Simulation summary

AlN (P6_3mc), ordered alloy formed by replacing 1 out of every 4 Al atoms with B, Al3BN4 on the wurtzite lattice, uncharged Cm cell, B filling entire (0001) planes, pure shear on (10-10) toward [-12-10], all other stresses held at zero / r²SCAN (remark: the cell distorts with no load, and only one orientation of that was followed; B has broken a bond, so the cell is no longer wurtzite) / elastic strain energy per atom at a shear strain of 1.4% 0.6 meV/atom / elastic strain energy per atom at a shear strain of 3.5% 3.5 meV/atom / elastic strain energy per atom at a shear strain of 7% 13.7 meV/atom / elastic strain energy per atom at a shear strain of 10.5% 29.8 meV/atom / elastic strain energy per atom at a shear strain of 14% 50.9 meV/atom / elastic strain energy per atom at a shear strain of 17.5% 75.3 meV/atom
Ru (P6_3/mmc), ordered alloy formed by replacing 1 out of every 16 Ru atoms with Ta, P-6m2 Ru15Ta cell, zero net charge, [0001] tensile loading, transverse and shear stresses relaxed / r²SCAN (remark: run without spin, though a magnetic state lies lower at the highest stress) / elastic strain energy per atom under a tensile strain of 11.2% 231.0 meV/atom / elastic strain energy per atom under a tensile strain of 12.5% 272.8 meV/atom / elastic strain energy per atom under a tensile strain of 15% 351.6 meV/atom
cubic BAs (F-43m), (100) equi-biaxial tensile straining with free Poisson relaxation perpendicular to the plane / r²SCAN / strain energy at 0.8% biaxial strain 1.8 meV/atom / strain energy at 2% biaxial strain 10.6 meV/atom / strain energy at 4% biaxial strain 40.6 meV/atom / strain energy at 6% biaxial strain 87.3 meV/atom / strain energy at 8% biaxial strain 148.4 meV/atom / strain energy at 10% biaxial strain 221.6 meV/atom
cubic AlNi3 (Pm-3m), L12-ordered, fully relaxed [111] tensile test / GGA-PBEsol (remark: past the first instability in PBEsol) / elastic strain energy per atom under a tensile strain of 12.5% 143.6 meV/atom / elastic strain energy per atom under a tensile strain of 15% 194.6 meV/atom / elastic strain energy per atom under a tensile strain of 17.5% 249.2 meV/atom / elastic strain energy per atom under a tensile strain of 20% 306.3 meV/atom / elastic strain energy per atom under a tensile strain of 22.5% 365.1 meV/atom / elastic strain energy per atom under a tensile strain of 25% 424.5 meV/atom